Calculations on trigonal InAlN2 (P3m1) with GW (G0W0@PBE) yield a calculated band gap of 1.50 eV. Experiment gives Al0.5In0.5N (alloy, wurtzite, P63mc) an optical gap of 2.56 eV (film, sputtered on sapphire, degenerate n-type 10^20-10^21 cm-3, Burstein-Moss shifted).
Calculations on hexagonal LaFe3Si2 (P6/mmm) (-1.2% biaxial strain in the (0001) plane) with MACE-MPA-0 (machine-learned potential) yield an energy relative to the unstrained cell of 3.443 meV/atom and a mean in-plane stress, positive in tension of -3.185 GPa.
Calculations on orthorhombic CsYHgSe3 (Cmcm) with PBEsol yield a hole mass (harmonic mean over directions) of 0.396 m_e.
With PBE, we obtain for α-titanium (P6_3/mmc) a lowest optical phonon at the zone centre (negative if imaginary) of 125.8 cm⁻¹.